{"formula": "sinoite (disilicon dinitride oxide)", "case": "C incorporated on the N sublattice, charge-state-specific ground-state geometry", "xc": "HSE06", "remark": "not checked against measurements", "lowest eigenvalue of the elastic dipole tensor in charge state -1, with the Fermi level at the VBM (positive for lattice expansion) [eV]": 3.0, "intermediate principal value of the elastic dipole tensor (positive = expansive) for charge state -1, Fermi level at the VBM [eV]": 7.2, "most positive principal value of the elastic dipole tensor for charge state -1, Fermi level pinned at the VBM (positive for an expansive defect) [eV]": 9.0}
{"formula": "bare (110) face of tungsten", "case": "reaction Hf(NMe2)4 → Hf(NMe2)3* + NMe2* (Hf(NMe2)4 = tetrakis(dimethylamido)hafnium) at a full inhibitor layer of methanethiol (bound by MeSH → CH3S* + ½ H2; 8.1 per nm²), less one molecule per cell,, 1.48 nm² surface unit cell", "xc": "optB88-vdW//r²SCAN+rVV10", "remark": "not checked against measurements; a higher saddle may lie on the way; an unconfirmed saddle; the inhibitors move aside, over an unknown barrier; the reference layer relaxed to a lower form", "TS energy relative to separated reactants [eV]": 2.80, "ΔE‡ (from the adsorbed state) [eV]": 3.77, "ΔETS, inhibited minus uninhibited surface, each at its best site [eV]": 5.76}
{"formula": "the reaction Al(CH3)2Cl* → Al(CH3)Cl* + CH3* on Ni(111)", "xc": "harmonic transition-state theory on RPBE//rev-vdW-DF2", "remark": "a bond is so stretched that an adsorbate may be little more than its pieces; a pose with a barely broken bond is lower; it probably has a faster way to split", "log10(k1/s⁻¹), forward step, T = 200 °C": 12.3, "log10(k1/s⁻¹), forward step, T = 300 °C": 12.2, "log10(k1/s⁻¹), forward step, T = 400 °C": 12.2}
{"formula": "gas-phase dissociation SnF4(NHMe2)⁻ → SnF3(NHMe2) + F⁻", "xc": "ωB97M-V//ωB97X-D3(BJ)", "remark": "not checked against measurements", "reaction energy for dissociation at 0 K [eV]": 2.91}
{"formula": "Cl substituting for Mo at the coincidence interface of tetragonal MoSi2(110) with bcc Ta(110)", "case": "one solute atom per 1.06 nm², matched at 3:7 surface cells, rotated by 24.7°, Ta strained by 1.4% and -3.1%", "xc": "r2SCAN", "remark": "not checked against measurements; an idealized interface, with no sites tried inside the Ta; a lower, rearranged form isn't counted", "minimum segregation energy over all sites, relative to a substitutional site in bulk MoSi2 (negative if bound) [eV]": -2.94}
{"formula": "CpH adsorbed on Mo/N-terminated β-Mo2N(001)", "xc": "optB88-vdW//rev-vdW-DF2", "remark": "the same calculation in rev-vdW-DF2 missed its lab check on binding energies", "harmonic free energy of adsorption at 10 Pa and 200 °C [eV]": -1.23, "harmonic free energy of adsorption at 10 Pa and 300 °C [eV]": -0.94, "harmonic free energy of adsorption at 10 Pa and 400 °C [eV]": -0.65}
{"formula": "Ti", "sg": "P63/mmc", "case": "(11-24) surface, unreconstructed, vicinal to (0001)", "xc": "RPBE on rescaled PBEsol geometries", "remark": "not checked against measurements", "work function Φ [eV]": 3.12, "measured": "Ti (hcp, P63/mmc): work function 4.33 eV"}
{"formula": "gaseous SiClBrI", "case": "name: bromochloroiodosilyl radical", "xc": "r²SCAN-D4//ωB97X-D3(BJ)", "adiabatic ionization energy (AIE) [eV]": 7.63}
{"formula": "bare Ru(0001)", "case": "etch step O3(g) → O (on 3 Ru) + O2 (on 3 Ru) (O3 breaking its O-O bond), 1.01 nm² cell", "xc": "r²SCAN+rVV10", "remark": "not checked against measurements", "energy of the product relative to the separated reactants [eV]": -7.19}
{"formula": "4H-SiC", "sg": "P63mc", "case": "Fe on Si's site, in its lowest form at each charge", "xc": "HSE06", "remark": "the spin is unsure; not checked against measurements", "Ω_rel for q = +1 with EF at the valence-band maximum [Å³]": 2.1, "defect relaxation volume in charge state +1 at EF = E_CBM [Å³]": 2.5, "linear strain dependence of the formation energy under in-plane biaxial tension on (001), defect charge +1, Fermi level pinned at the valence band edge [meV/%]": -22, "dE_f/dε (uniaxial stress ∥ [100], tensile ε > 0, q = +1, EF = E_VBM) [meV/%]": -9}
{"formula": "La-substituted wurtzite GaN (8.33% cation-site substitution)", "case": "(0001) film, εxx = εyy = +2%, single SQS cell (Ga44La4N48), single ferroelectric domain", "xc": "r2SCAN", "remark": "not checked against measurements", "piezoelectric tensor component e33 [C/m²]": 1.10, "piezoelectric tensor component e31 [C/m²]": -0.25, "piezoelectric tensor component e15 [C/m²]": -0.22, "piezoelectric stress constant e31,f of a clamped thin film [C/m²]": -0.58}
{"formula": "GaAs (F-43m) with Bi replacing 3.12% of the As atoms (6.9×10²⁰ cm⁻³)", "case": "periodically repeated neutral dopants, lattice constants fixed at the undoped r2SCAN values, no SOC", "xc": "TASK on r²SCAN geometries", "remark": "the same calculation in HSE06 missed its lab check", "computed doping-induced change in the separation of the host-like conduction and valence band edges [eV]": -0.093}
{"formula": "intermediate of the gas-phase silylation Ru(MeCp)2 + SiH4 → Ru(MeCp)(SiH3) + MeCpH", "case": "singlet, whose only reacting bonds are the old Ru-C and the new Ru-Si; MeCpH: 1-methylcyclopentadiene", "xc": "ωB97X-D3(BJ)", "distance between the Ru and C atoms whose bond is broken in the reaction [Å]": 2.16, "Mayer bond order of the Ru–C bond broken in the reaction": 2.06, "distance between the H and Si atoms whose bond is broken in the reaction [Å]": 2.17, "Mayer bond order of the H–Si bond broken in the reaction": 0.16, "Ru–Si distance (bond formed in the reaction) [Å]": 2.33, "Mayer bond index of the Ru-Si bond that the reaction creates": 0.89}
{"formula": "zirconium disilicide", "sg": "Cmcm, No. 63", "case": "C at an interstitial site", "xc": "r2SCAN", "relaxation volume in a 216-site supercell [Å³]": 12.4, "shortest defect–Si distance [Å]": 1.86, "Q_Bader(C), defect atom [e]": -2.66}
{"formula": "single Cr atom on freestanding pristine monolayer 1H-WSe2", "xc": "r²SCAN+rVV10", "remark": "not checked against measurements; assumes that the spin changes freely", "through-sheet diffusion barrier from where the atom lands [eV]": 2.48}
{"formula": "TiN(111)/orthorhombic Hf0.5Zr0.5O2/TiN(111) stack with 5.6 additional O atoms per nm²", "case": "added C atom (bonded to 3 Ti at 2.08 to 2.21 Å and 2 Hf at 2.12 to 2.24 Å; 1.4 Å outside the electrode's outer plane that the polarization points towards) at interstitial C (1.4 Å outside the electrode's outer plane that the polarization points towards) in a stack", "xc": "r²SCAN ΔSCF", "remark": "atoms' shifts narrowly missed their lab check; one small model of the interface; the oxide has a head-to-head domain wall; includes a wider rearrangement of the stack; the oxide's binding energies are probably too high", "C 1s BE (vs. EF, calibrated to one measured line) [eV]": 282.12}
{"formula": "non-crystalline SiO2 with 4.1 surface OH groups per square nanometer", "case": "MoO2Cl2 adsorbed on a full inhibitor layer of pyridine (bound by pyridine → pyridine*; 2.1 per nm²), less one molecule per cell,, 1.45 nm² surface unit cell", "xc": "rev-vdW-DF2//r²SCAN+rVV10", "remark": "not checked against measurements; one patch of a glass that a learned potential made; the slab has a lower form", "ΔE_ads for the molecularly adsorbed state (negative = stable) [eV]": -0.97}
{"formula": "zircon-type hafnium(IV) silicate", "case": "Ru at an interstitial site", "xc": "HSE06", "remark": "a lower state may be missing; this method missed its lab check on levels", "emission FWHM at room temperature for hole capture in charge state +1 [eV]": 0.86}
{"formula": "TiN(111) covered by 2/3 ML O + 1/3 ML OH, both on the N sites that continue the bulk lattice", "case": "Cl atom (bonded to Al; accepting an H bond from O; one of 3 alike) of intact adsorbed AlCl3, coverage 1.08 × 10¹⁴ cm⁻²", "xc": "r²SCAN ΔSCF on r²SCAN+rVV10 geometries", "remark": "not checked against measurements; an idealized termination", "Cl 2p3/2 BE shift (after adding the work function of the surface without adsorbates, reference: Cl attached to Al in AlCl3 vapor) [eV]": -3.33, "ΔBE_initial(Cl 2p3/2) vs. Cl bonded to Al in AlCl3(g), with Φ of the adsorbate-free surface added [eV]": -1.75, "final-state contribution to the Cl 2p3/2 core-level shift relative to Cl bonded to Al in gas-phase AlCl3, with the work function of the adsorbate-free surface added [eV]": -1.58}
{"formula": "substrate-free ZrO2 film with a thickness of 7 cation layers, cut parallel to the (101) plane of the polar Pca21 crystal", "case": "c as the polar axis, unpassivated", "xc": "r²SCAN+rVV10", "remark": "this method missed its lab check; it may have no barrier to the lower form; only metastable", "cation layer 1–2 spacing change vs. bulk (layer 1 at the positive polar face) [%]": -22.7, "cation layer 2–3 spacing change vs. bulk (layer 1 at the positive polar face) [%]": 9.5, "cation layer 3–4 spacing change vs. bulk (layer 1 at the positive polar face) [%]": -2.7, "cation layer 4–5 spacing change vs. bulk (layer 1 at the positive polar face) [%]": -0.5, "cation layer 5–6 spacing change vs. bulk (layer 1 at the positive polar face) [%]": 6.7, "cation layer 6–7 spacing change vs. bulk (layer 1 at the positive polar face) [%]": -11.3}
{"formula": "amorphous indium gallium oxide with an atomic In:Ga ratio of 1:1", "case": "O atom (bonded to 2 In and 2 Ga; 2.99 Å from the defect) at an O vacancy holding one H (charge +1; as H on metal; the missing O was bonded to 2 In and 2 Ga; nearest metals In at 2.2 Å, Ga at 2.4 Å, Ga at 2.4 Å, In at 2.8 Å and Ga at 3.4 Å)", "xc": "r2SCAN", "remark": "not checked against measurements; a learned potential made the glass; without the cell's charged background, about 0.2 eV higher per unit of positive charge; with the core hole its sign may differ", "initial-state O 1s core-level binding energy shift relative to the O average in the defect-free film [eV]": 0.17, "defect-induced initial-state shift in the O 1s binding energy of the same atom [eV]": -0.05}
{"formula": "parallel bilayer of WSi2N4 on MoSi2N4 in AbBcBbA BcCaCcB stacking", "case": "stacking order: bottom → top, anions: uppercase, in-plane lattices: strained to match", "xc": "HSE06 on r²SCAN+rVV10 geometries", "remark": "not checked against measurements", "valence band maximum at the Γ point with respect to the top-surface vacuum level [eV]": -5.560, "wavefunction weight on layer 1 from the bottom at the valence band edge Ev [%]": 6, "wavefunction weight on layer 2 from the bottom at the valence band edge Ev [%]": 94, "vacuum-aligned CBM at K (top-side vacuum reference) [eV]": -3.373, "wavefunction weight on layer 1 from the bottom at the conduction band edge Ec [%]": 100, "wavefunction weight on layer 2 from the bottom at the conduction band edge Ec [%]": 0.00}
{"formula": "amorphous indium gallium zinc oxide with an atomic ratio of In:Ga:Zn = 2:1:2", "case": "Zn atom (bonded to 4 O at 1.97 to 2.00 Å), undefected host, quenched structure no. 1", "xc": "LAK on r²SCAN geometries", "remark": "such values missed their lab check; a learned potential made the glass", "⁶⁷Zn quadrupole coupling C_Q (eQV_zz/h) [MHz]": 16.2}
{"formula": "β-Si3N4", "sg": "P63/m", "case": "Se on N's site, on the N site with 3 Si neighbours at a mean 1.74 Å, net spin 0 μB at charge -1 and 1 μB at charge -2, in a metastable form at charge -1", "xc": "DD-r²SCAN", "remark": "it has rearranged away from the named sites; one charge is never the lowest (negative U); such values missed their lab check", "spectral width of the emission at T = 0 K (e⁻ capture, initial q = -1) [eV]": 0.50, "emission FWHM at 0 K for hole capture in charge state -2 [eV]": 0.48}